Sc6PtGe2Se3 [C2/m] by r2SCAN => Sc 3d partial density of states at the Fermi level per eV per Sc atom 0.67, Pt 5d partial density of states at the Fermi level per eV per Pt atom 0.14, Ge 4s partial density of states at the Fermi level per eV per Ge atom 0.002, Ge 4p partial density of states at the Fermi level per eV per Ge atom 0.13, Se 4p partial density of states at the Fermi level per eV per Se atom 0.049
HgCrNpO6 [C2/c] by r2SCAN shifted to the HSE06 gap => index of refraction at 589 nm for light polarized 33° from the c-axis 2.30, index of refraction for b-polarized light (589 nm) 2.84, index of refraction at 589 nm along a principal axis tilted 32° from a 2.89
ScPt [Cmcm] by r2SCAN => formation energy -1.28 eV/atom [experiment: ScPt (phase not stated): formation enthalpy -209.6 kJ/mol (298 K, high temperature calorimetry)]
NaRhBr$_4$ [C2/m, #12] by r2SCAN+rVV10 => m$_h$* along b 0.68 m_e, hole mass m$_h$ at 24 degrees from [101] 1.6 m_e
RbAuSiS3 [C2/m] by r2SCAN+rVV10 => energy offset between the first and second valence bands 0.19 eV
KLaSiTe$_4$ [P2$_1$, #4] by r2SCAN+rVV10 => hull distance 0.0 meV atom⁻¹, atomization energy per atom 3.91 eV/atom, ρ 4.77 g/cm3, formation energy per atom including spin-orbit coupling -1.047 eV/atom
MgRhIrSn [F$\bar{4}$3m, #216] by r2SCAN => Fermi-level density of states 0.44 per eV per atom
ordered W$_{0.5}$Mo$_{0.5}$Se$_{0.5}$S$_{1.5}$ [P3m1, #156] by GW (G0W0 from r2SCAN) => calculated band gap 1.24 eV
BaSrMgAsP [Cmc2$_1$, #36] by r2SCAN+rVV10 => m$_e$*[100] 0.19 m_e, c-axis electron effective mass 0.75 m_e, electron effective mass along [010] 0.97 m_e
ordered Cs$_2$K$_{0.5}$Li$_{0.5}$GaF$_6$ [R$\bar{3}$m, #166] by r2SCAN => avg. Bader charge (Cs) 0.93 e, avg. Bader charge (K) 0.89 e, avg. Bader charge (Li) 0.91 e, avg. Bader charge (Ga) 2.17 e, avg. Bader charge (F) -0.82 e
C5H5CuIN3O2 [P21/c] by r2SCAN+rVV10 => m$_e$*[100] 13 m_e, electron effective mass along [010] 20 m_e
Sr2Pt3AgSb4 [P-4m2] by r2SCAN => imaginary dielectric function ε$_2$ (interband only) at 3 eV 10, imaginary dielectric function ε$_2$ (interband only) at 5 eV 7.3